Computed values

Cl grain-boundary diffusion in fcc Ag along the Σ5 (310)[001] symmetric tilt boundary by r2SCAN meta-GGA (remark: this method missed its lab check) → energy difference between substitutional Cl and the most stable state of Cl there 0.00 eV, E(Cl_Ag + V_Ag pair) − E(most stable Cl state there) 0.17 eV, energy of interstitial or interstitialcy Cl above the most favourable Cl configuration there 0.21 eV
rutile tin dioxide (P4_2/mnm, no. 136), Pd_Sn, most stable geometry for each charge state by DD-r2SCAN (remark: the supercell may bias an open shell's anisotropy; not checked against measurements) → lowest principal value of the elastic dipole tensor for q = +1, EF = E_VBM (positive = expansive) -8.4 eV, intermediate principal value of the force dipole tensor (elastic dipole, positive for dilation of the crystal) in the +1 charge state, EF at the valence band top -3.4 eV, largest elastic dipole eigenvalue at charge +1, Fermi energy at the valence-band maximum (positive if the lattice expands) -2.1 eV
α-cristobalite SiO2(101) with 4.9 single silanols per nm², band of the skeletal bend at CH bonded to two C and Ir (mixed with the antisymmetric Ir-C stretch of CH bonded to two C and Ir; the 2nd highest in wavenumber of 4 such; 2 modes per cell) at the reacting site after the step O-H* + Ir(MeCp)(chd) → O-Ir(chd)* + MeCpH (chd = 1,3-cyclohexadiene), 1.6 nm² cell by r2SCAN+rVV10 (remark: not checked against measurements; the product may have lower forms; less sure, as it couples to atoms that were held) → infrared intensity per cell for polarization perpendicular to the surface 0.2 km/mol
amorphous In2O3, O atom (bonded to 4 In; 2.48 Å from the defect) at an O vacancy (charge +2; the missing O was bonded to 4 In; nearest metals In at 2.1 Å, In at 2.1 Å, In at 2.6 Å, In at 3.0 Å and In at 3.5 Å) by r2SCAN meta-GGA (remark: not checked against measurements; a learned potential made the glass; without the cell's charged background, about 0.2 eV higher per unit of positive charge; with the core hole its sign may differ) → initial-state oxygen 1s core-electron binding energy minus its mean value in the film without defects 0.45 eV, defect-induced initial-state shift in the O 1s binding energy of the same atom 0.30 eV
subsurface interstitial O under the Si/Ti-terminated C54-TiSi2(131) surface, Miller indices for a < b < c, oxygen at 1.4 atoms/nm², lowest-energy site 2.15–4.3 Å deep by rev-vdW-DF2 → height of the oxygen atom over the uppermost atoms of the pristine surface -2.68 Å, minimum O–Si interatomic distance 1.79 Å, minimum O–Ti interatomic distance 1.94 Å, Bader effective charge of O -1.61 e
AlGa3P4 (P-43m, no. 215), Ta_Ga, ordered phase of the alloy by HSE06 hybrid DFT (remark: a charge may not be stable) → lowest thermodynamically stable charge state -1 e
aluminum nitride, nearest-neighbor S_N–Ti_Al pair, most stable geometry for each charge state by r2SCAN meta-GGA (remark: not checked against measurements) → relaxation volume in charge state +1 with the Fermi level at the valence band maximum 16.0 Å³, relaxation volume for q = +1, EF at the CBM 22.8 Å³, ∂E^f/∂ε_biax, (001) plane, tensile ε > 0, q = +1, EF = VBM -290 meV/%, strain derivative of the defect formation energy for uniaxial stress along [100] (tensile strain positive), charge state +1, EF at the VBM, minimum over defect orientations -106 meV/%, upper limit over orientations of the formation energy vs. tensile strain slope, uniaxial stress along [100], charge +1, Fermi energy at the valence band edge -97 meV/%
CH2OH* → HCHO* + H* on η2-CuAl(001) (Al/Cu-terminated, axis convention b < c < a) by harmonic transition-state theory on optB88-vdW//rev-vdW-DF2 (remark: the same calculation in rev-vdW-DF2 missed its lab check on barriers) → log10 of the forward rate coefficient in s⁻¹ at 200 °C 8.7, log10 of the forward rate coefficient in s⁻¹ at 300 °C 9.4, log10 of the forward rate coefficient in s⁻¹ at 400 °C 10.0, log10 of the reverse reaction rate per site in s⁻¹ at unit coverages and 300 °C 3.2
Si (Fd-3m), interstitial Pt at the 30° Shockley partial, Burgers vector 1/6⟨112⟩, line along ⟨110⟩, glide plane (111), core structure: glide set, with its core atoms paired along the line, one defect per 15.4 Å of line by r2SCAN meta-GGA (remark: this method missed its lab check) → Eb to the dislocation (q = 0, Eb > 0 attractive) 1.23 eV
LiAl3 (Pm-3m, no. 221), V_Al–V_Li complex by r2SCAN meta-GGA (remark: this method missed its lab check on diffusion in compounds; its lowest form is 2 × Li vacancy plus Li on Al's site) → saddle-point energy relative to the unreconstructed defect 0.55 eV
bilayer of GaSe-type GaInS2 (S-Ga-In-S from the bottom) on PtSe2 with its upper layer shifted 1/6 of the cell's long diagonal from AbC CbbC stacking, planes lettered upward from the bottom, anions in caps, common lattice by strain, AbC AccA at slide fraction 1/3 by r2SCAN+rVV10 (remark: not checked against measurements) → energy relative to AbC AccA stacking 52.15 meV per unit cell, distance from the top atomic plane of the lower layer to the bottom atomic plane of the upper layer 3.542 Å, potential step ΔV (upper minus lower vacuum) -331.4 mV
aminated monoclinic HfO2(001), with 3.8 bridging NH2 and 3.8 bridging OH per nm², after adding 3.8 HF per nm², one impact of a neutral 50 eV Ar atom, incident along the normal, on a line that passes 0.12 Å from F 0.3 Å above the top and 1.94 Å from Hf 0.8 Å below the top, slab at 0 K, depths below the host's highest atom, negative above it by r2SCAN molecular dynamics (remark: the total energy wasn't well conserved; one trajectory, not a mean) → ΔE_pot(t = 30 fs) 21.69 eV, ΔE_pot(t = 61.1 fs) 27.95 eV, ΔE_pot(t = 97.1 fs) 28.91 eV, ΔE_pot(t = 110.6 fs) 25.00 eV, ΔE_pot(t = 124.1 fs) 24.55 eV, ΔE_pot(t = 151.1 fs) 20.04 eV